First-principles data

r2SCAN meta-GGA gives orthorhombic Au₂Zn₂Ga (space group Pmmn) a free-carrier plasma frequency of 7.57 eV, a Fermi velocity vF (rms) of 11.7 ×10⁵ m/s, a ρ0 × λ of 10.2 ×10⁻¹⁶ Ω m², a ħω_p,min of 6.34 eV, a largest intraband plasma frequency of 8.40 eV and a ρλ along the most favorable axis of 8.43 ×10⁻¹⁶ Ω m². r2SCAN meta-GGA predicts that tetragonal Mg₂TiRh₄Ga (space group P4/mmm) has a free-carrier plasma frequency of 4.15 eV, a Fermi velocity vF (rms) of 6.23 ×10⁵ m/s, a ρ0 × λ of 19.6 ×10⁻¹⁶ Ω m², a ħω_p,min of 3.95 eV, a largest intraband plasma frequency of 4.52 eV and a ρλ along the most favorable axis of 17.2 ×10⁻¹⁶ Ω m². r2SCAN meta-GGA predicts that trigonal TaGeSi (space group P3₂12) has a free-carrier plasma frequency of 3.66 eV, a Fermi velocity vF (rms) of 4.32 ×10⁵ m/s, a ρ0 × λ of 18.0 ×10⁻¹⁶ Ω m², a ħω_p,min of 3.47 eV, a largest intraband plasma frequency of 4.03 eV and a ρλ along the most favorable axis of 17.9 ×10⁻¹⁶ Ω m². r²SCAN+rVV10 predicts that cubic AgInBi (space group F4̄3m) has a free-carrier plasma frequency of 7.33 eV, a Fermi velocity vF (rms) of 10.8 ×10⁵ m/s and a ρ0 × λ of 10.4 ×10⁻¹⁶ Ω m². r2SCAN meta-GGA gives tetragonal Rh₃CuIn₂ (space group P4/mmm) a free-carrier plasma frequency of 4.57 eV, a Fermi velocity vF (rms) of 5.01 ×10⁵ m/s, a ρ0 × λ of 13.0 ×10⁻¹⁶ Ω m², a ħω_p,min of 3.87 eV, a largest intraband plasma frequency of 4.88 eV and a ρλ along the most favorable axis of 11.3 ×10⁻¹⁶ Ω m². r2SCAN meta-GGA predicts that tetragonal HfPt₆Sb (space group P4/mmm) has a free-carrier plasma frequency of 2.80 eV, a Fermi velocity vF (rms) of 3.51 ×10⁵ m/s, a ρ0 × λ of 23.7 ×10⁻¹⁶ Ω m², a ħω_p,min of 1.96 eV, a largest intraband plasma frequency of 3.13 eV and a ρλ along the most favorable axis of 18.5 ×10⁻¹⁶ Ω m². r2SCAN meta-GGA gives orthorhombic Ca₃Ga₂GeSi (space group Imm2) a free-carrier plasma frequency of 2.73 eV, a Fermi velocity vF (rms) of 5.41 ×10⁵ m/s, a ρ0 × λ of 36.6 ×10⁻¹⁶ Ω m², a ħω_p,min of 1.25 eV, a largest intraband plasma frequency of 3.32 eV and a ρλ along the most favorable axis of 22.5 ×10⁻¹⁶ Ω m². r2SCAN meta-GGA gives rhombohedral Sc₄PdInGa₂ (space group R3̄m) a free-carrier plasma frequency of 3.51 eV, a Fermi velocity vF (rms) of 4.38 ×10⁵ m/s, a ρ0 × λ of 18.4 ×10⁻¹⁶ Ω m², a ħω_p,min of 3.49 eV, a largest intraband plasma frequency of 3.52 eV and a ρλ along the most favorable axis of 18.1 ×10⁻¹⁶ Ω m². r2SCAN meta-GGA predicts that tetragonal SrMg₄Rh₂ (space group P4₂/mnm) has a free-carrier plasma frequency of 4.28 eV, a Fermi velocity vF (rms) of 6.12 ×10⁵ m/s, a ρ0 × λ of 17.8 ×10⁻¹⁶ Ω m², a ħω_p,min of 4.05 eV, a largest intraband plasma frequency of 4.39 eV and a ρλ along the most favorable axis of 17.7 ×10⁻¹⁶ Ω m². r2SCAN meta-GGA predicts that hexagonal Sc₃Au₅ (space group P6̄2m) has a free-carrier plasma frequency of 3.60 eV, a Fermi velocity vF (rms) of 4.11 ×10⁵ m/s, a ρ0 × λ of 17.3 ×10⁻¹⁶ Ω m², a ħω_p,min of 3.19 eV, a largest intraband plasma frequency of 4.31 eV and a ρλ along the most favorable axis of 13.8 ×10⁻¹⁶ Ω m². r2SCAN meta-GGA predicts that tetragonal Pd₅AuSi (space group P4/mmm) has a free-carrier plasma frequency of 5.66 eV, a Fermi velocity vF (rms) of 7.76 ×10⁵ m/s, a ρ0 × λ of 12.4 ×10⁻¹⁶ Ω m², a ħω_p,min of 4.70 eV, a largest intraband plasma frequency of 6.09 eV and a ρλ along the most favorable axis of 10.9 ×10⁻¹⁶ Ω m². r2SCAN meta-GGA gives monoclinic ordered CaIrGa₁.₅Al₀.₅ (space group Cm) a free-carrier plasma frequency of 4.66 eV, a Fermi velocity vF (rms) of 5.85 ×10⁵ m/s, a ρ0 × λ of 14.2 ×10⁻¹⁶ Ω m², a ħω_p,min of 2.63 eV, a largest intraband plasma frequency of 5.45 eV and a ρλ along the most favorable axis of 10.5 ×10⁻¹⁶ Ω m². r2SCAN meta-GGA gives orthorhombic Ca₃YS₄ (space group Cmmm) a free-carrier plasma frequency of 3.58 eV, a Fermi velocity vF (rms) of 6.99 ×10⁵ m/s, a ρ0 × λ of 27.1 ×10⁻¹⁶ Ω m², a ħω_p,min of 3.33 eV, a largest intraband plasma frequency of 3.82 eV and a ρλ along the most favorable axis of 24.6 ×10⁻¹⁶ Ω m². r2SCAN meta-GGA gives tetragonal ScPt₂In₇ (space group I4/mmm) a free-carrier plasma frequency of 4.90 eV, a Fermi velocity vF (rms) of 8.41 ×10⁵ m/s, a ρ0 × λ of 18.9 ×10⁻¹⁶ Ω m², a ħω_p,min of 3.85 eV, a largest intraband plasma frequency of 5.35 eV and a ρλ along the most favorable axis of 16.1 ×10⁻¹⁶ Ω m². r2SCAN meta-GGA predicts that tetragonal RuRh₄ (space group I4/m) has a free-carrier plasma frequency of 8.18 eV, a Fermi velocity vF (rms) of 5.45 ×10⁵ m/s, a ρ0 × λ of 4.31 ×10⁻¹⁶ Ω m², a ħω_p,min of 8.05 eV, a largest intraband plasma frequency of 8.41 eV and a ρλ along the most favorable axis of 4.15 ×10⁻¹⁶ Ω m². r2SCAN meta-GGA predicts that YCo2B2 (space group I4/mmm) has a free-carrier plasma frequency of 4.32 eV, a Fermi velocity vF (rms) of 5.34 ×10⁵ m/s, a ρ0 × λ of 14.3 ×10⁻¹⁶ Ω m², a ħω_p,min of 3.90 eV, a largest intraband plasma frequency of 5.06 eV and a ρλ along the most favorable axis of 10.0 ×10⁻¹⁶ Ω m².